Simulation summary

Task: estimate the r²SCAN result for V₂CSb [#166].
Answer: mean Bader effective charge QB of V 1.25 e, mean Bader effective charge QB of C -1.87 e and mean Bader effective charge QB of Sb -0.63 e

Task: estimate the r²SCAN result for In₁₅Sn₄Bi [#123].
Answer: mean Bader effective charge QB of In 0.06 e, mean Bader effective charge QB of Sn -0.16 e and mean Bader effective charge QB of Bi -0.28 e

Task: estimate the r2SCAN+rVV10 result for Bi₂O₂ICl [#99].
Answer: mean Bader effective charge QB of Bi 1.85 e, mean Bader effective charge QB of O -1.24 e, mean Bader effective charge QB of I -0.52 e and mean Bader effective charge QB of Cl -0.71 e

Q: What does r²SCAN give for C15 LaRh₂ [#227]?
A: The mean Bader effective charge QB of La is 1.36 e and the mean Bader effective charge QB of Rh is -0.68 e.

Q: What does r2SCAN+rVV10 give for C₈H₂O₃Cl₂ [#15]?
A: The mean Bader effective charge QB of C is 0.44 e, the mean Bader effective charge QB of H is 0.15 e, the mean Bader effective charge QB of O is -1.16 e and the mean Bader effective charge QB of Cl is -0.17 e.

Q: What does r²SCAN give for Y₃HfAl₈ [#156]?
A: The mean Bader effective charge QB of Y is 1.38 e, the mean Bader effective charge QB of Hf is 0.88 e and the mean Bader effective charge QB of Al is -0.63 e.

Task: estimate the r²SCAN result for Mg₃Ir₂Si [#227].
Answer: mean Bader effective charge QB of Mg 1.54 e, mean Bader effective charge QB of Ir -2.64 e and mean Bader effective charge QB of Si 0.66 e

Q: What does r2SCAN+rVV10 give for Y3Bi2Sb [P-3m1]?
A: The mean Bader effective charge QB of Y is 1.72 e, the mean Bader effective charge QB of Bi is -1.69 e and the mean Bader effective charge QB of Sb is -1.78 e.

Task: estimate the r²SCAN result for Y2C2F [C2/c].
Answer: mean Bader effective charge QB of Y 1.85 e, mean Bader effective charge QB of C -1.39 e and mean Bader effective charge QB of F -0.92 e

Task: estimate the r²SCAN result for Zr₂Mo₃Cr [#166].
Answer: mean Bader effective charge QB of Zr 1.36 e, mean Bader effective charge QB of Mo -0.86 e and mean Bader effective charge QB of Cr -0.15 e

Task: estimate the r²SCAN result for Cu₅PdS₄ [#59].
Answer: mean Bader effective charge QB of Cu 0.54 e, mean Bader effective charge QB of Pd 0.22 e and mean Bader effective charge QB of S -0.73 e

Task: estimate the r²SCAN result for FeRh₁₄Zn [#38].
Answer: mean Bader effective charge QB of Fe 0.73 e, mean Bader effective charge QB of Rh -0.09 e and mean Bader effective charge QB of Zn 0.47 e

Q: What does r²SCAN give for Sc₃MgRu₂ [#123]?
A: The mean Bader effective charge QB of Sc is 1.40 e, the mean Bader effective charge QB of Mg is -0.02 e and the mean Bader effective charge QB of Ru is -2.09 e.

Q: What does r2SCAN+rVV10 give for Ba2LaInSe5 [Cmc21]?
A: The mean Bader effective charge QB of Ba is 1.46 e, the mean Bader effective charge QB of La is 1.82 e, the mean Bader effective charge QB of In is 1.09 e and the mean Bader effective charge QB of Se is -1.17 e.

Q: What does r²SCAN give for Y2FeIr4B4 [Fmmm]?
A: The mean Bader effective charge QB of Y is 1.80 e, the mean Bader effective charge QB of Fe is -0.03 e, the mean Bader effective charge QB of Ir is -0.79 e and the mean Bader effective charge QB of B is -0.10 e.

Task: estimate the r²SCAN result for Na₂TaNbSe₄ [#187].
Answer: mean Bader effective charge QB of Na 0.84 e, mean Bader effective charge QB of Ta 1.45 e, mean Bader effective charge QB of Nb 1.37 e and mean Bader effective charge QB of Se -1.13 e